DFT results

DFT (PBEsol) run on IrAsTe (Pmn2₁), +2% biaxial strain parallel to (100) finished: energy relative to the unstrained cell = 12.67 meV/atom, mean in-plane stress, positive in tension = 4.917 GPa
PBEsol+D3(BJ) run on double perovskite La₂MgGeO₆, +1% uniaxial strain parallel to [112̄0] (remark: doubtful: the cells may differ in a second way, such as a distortion that only some of them made, so their differences needn't come from the stated change) finished: energy relative to the unstrained cell = 0.036 meV/atom
PET-OMAD-S (machine-learned potential) run on Al₂InP₂As (I4̄m2), -2.4% uniaxial strain parallel to [110] finished: energy relative to the unstrained cell = 2.389 meV/atom, uniaxial stress, positive in tension = -1.358 GPa
PET-OMat-S (machine-learned potential) run on hexagonal cadmium sulfide, +1.5% uniaxial strain parallel to [11̄00] finished: energy relative to the unstrained cell = 0.914 meV/atom, uniaxial stress, positive in tension = 0.748 GPa
DFT (PBEsol) run on AlAg₂AsS₄ (P1), +2.4% biaxial strain parallel to (001) finished: energy relative to the unstrained cell = 3.493 meV/atom, mean in-plane stress, positive in tension = 1.069 GPa
r2SCAN meta-GGA run on Mg₆SO₃Se₂ (P1), +2% biaxial strain parallel to (100) finished: energy relative to the unstrained cell = 6.267 meV/atom, mean in-plane stress, positive in tension = 2.840 GPa
DFT (PBEsol) run on ordered In₀.₅Al₀.₅N (Pmc2₁), -2.4% biaxial strain parallel to (010) finished: energy relative to the unstrained cell = 14.29 meV/atom, mean in-plane stress, positive in tension = -7.503 GPa
r2SCAN meta-GGA run on SnCdPAs (I2₁2₁2₁), +1% biaxial strain parallel to (100) finished: energy relative to the unstrained cell = 1.307 meV/atom, mean in-plane stress, positive in tension = 0.767 GPa
rVV10 run on dehydroxylated pyrophyllite (Al₂Si₄O₁₁), +1.5% [010] uniaxial strain, lateral dimensions fixed finished: energy relative to the unstrained cell = 1.760 meV/atom, uniaxial stress, positive in tension = 2.904 GPa
PET-OMat-S (machine-learned potential) run on Fe3GaAl2 (P4/mmm), -1.2% biaxial strain in the (001) plane finished: energy relative to the unstrained cell = 1.754 meV/atom, mean in-plane stress, positive in tension = -1.994 GPa
SevenNet-0 (machine-learned potential) run on NiPt₂CoSi₂ (R3m), +1.5% equibiaxial strain in (0001), other strain components zero (remark: doubtful: it relaxed to a cell whose proportions differ from the given one's by over 8%) finished: energy relative to the unstrained cell = 8.035 meV/atom, mean in-plane stress, positive in tension = 5.938 GPa
vdW-DF2 run on scheelite-type scandium vanadate (I4₁/a), +1.5% equibiaxial strain in (001), other strain components zero finished: energy relative to the unstrained cell = 5.839 meV/atom, mean in-plane stress, positive in tension = 5.322 GPa